Simulation summary

With rVV10, we obtain for CaThI6 (space group C2/m) a V/N of 44 Å3/atom.
With HSE, we obtain for Pd₃In (space group Pm3̄m, No. 221) (-0.75% biaxial strain in the (111) plane) a V/N of 16 Å3/atom.